Calculated properties

BEEF-vdW predicts that BiAg$_5$Ba$_2$S$_6$ (C2/m, #12) has a hole mass (harmonic mean over directions) of 1.249 m_e.
TASK gives Li2AlO2F (P-3m1) (remark: doubtful) a hole mass (harmonic mean over directions) of 1.216 m_e.
DFT-r2SCAN gives HgCaF$_4$ (P4/mmm, #123) (m/n superlattice, m = 1, n = 1) (remark: doubtful) a hole mass (harmonic mean over directions) of 2.372 m_e.
SG4 predicts that CuLiTe (F$\bar{4}$3m, #216) has a hole mass (harmonic mean over directions) of 0.235 m_e, a shear modulus (Hill average) of 22.85 GPa, a Young's modulus (Hill average) of 60.05 GPa, an elastic constant C11 of 74.46 GPa and an elastic constant C12 of 43.47 GPa.
DFT-r2SCAN predicts that Li$_2$Rb$_3$I$_5$ (Immm, #71) has a hole mass (harmonic mean over directions) of 0.972 m_e.
HSE12+SOC predicts that cesium zirconium chloride (Cs$_2$ZrCl$_6$) (P$\bar{3}$m1, #164) (remark: doubtful) has a hole mass (harmonic mean over directions) of 4.237 m_e.
HISS predicts that GaInSeS (Pm, #6) has a hole mass (harmonic mean over directions) of 0.773 m_e, a shear modulus (Hill average) of 7.80 GPa, a Young's modulus (Hill average) of 19.66 GPa, a highest zone-centre vibration of the computed cell of 418.8 cm⁻¹, an energy of mixing from InGaS2 and InGaSe2 in the P21/m structure of 6.279 meV/atom and a Poisson's ratio (Hill average) of 0.261.
HISS gives Sn2Ge2Te7Se (P1) (remark: doubtful: it relaxed to a cell whose proportions differ from the given one's by over 8%) a hole mass (harmonic mean over directions) of 0.336 m_e and an energy of mixing from SnGeSe4 and SnGeTe4 in the P-42c structure of 2.985 meV/atom.
DFT-r2SCAN gives Ag$_2$ZnMgCs$_2$Se$_4$ (C222, #21) a hole mass (harmonic mean over directions) of 0.736 m_e, a highest zone-centre vibration of the computed cell of 305.4 cm⁻¹ and an energy of mixing from CsMgAgSe2 and CsZnAgSe2 in the Cmme structure of -1.947 meV/atom.
DFT-PBEsol predicts that Ag2CaSnS4 (I-42m) (remark: doubtful) has a hole mass (harmonic mean over directions) of 0.709 m_e.
rVV10 gives ZnCdAl2Cl8 (P1) (remark: doubtful) a hole mass (harmonic mean over directions) of 2.659 m_e.
mBJ gives AlIn$_3$As$_2$Sb$_2$ (Cmm2, #35) a hole mass (harmonic mean over directions) of 0.140 m_e.
DFT-PBEsol gives ZnTl$_2$F$_4$ (I4/mmm, #139) a hole mass (harmonic mean over directions) of 1.613 m_e, an elastic constant C11 of 79.84 GPa, an elastic constant C12 of 33.49 GPa, an elastic constant C13 of 33.40 GPa and an elastic constant C33 of 67.19 GPa.
MS1 predicts that Ag$_2$La$_2$Ca$_2$SeS$_5$ (Cm, #8) has a hole mass (harmonic mean over directions) of 0.482 m_e.
DFT-PBEsol gives Ag$_2$CaGeS$_4$ (I222, #23) (remark: doubtful: the gap is so narrow that the bands may be inverted) a hole mass (harmonic mean over directions) of 0.385 m_e.
DFT-r2SCAN gives ZnCu$_2$SiSe$_2$Te$_2$ (Fmm2, #42) a hole mass (harmonic mean over directions) of 0.237 m_e and a highest zone-centre vibration of the computed cell of 371.4 cm⁻¹.